Q: What does r2SCAN on HSE06 geometries give for Ga_{i} in InGaZnO4 in P2/m (row-ordered Ga/Zn, charge state +2, S = 1/2, approximate Cs symmetry) (remark: this charge is never the stable one)?
A: The net spin on all the Ga atoms is 0.17 electrons, the net spin on all the In atoms is 0.21 electrons, the net spin on all the O atoms is 0.59 electrons and the net spin on all the Zn atoms is 0.03 electrons.

Q: What does DD-PBE0 on HSE06 geometries give for v_{N} in GaN (defect charge +2, electron spin 1/2, point symmetry close to C_3v) (remark: this charge is never the stable one)?
A: The net spin on all the Ga atoms is 0.65 electrons and the net spin on all the N atoms is 0.35 electrons.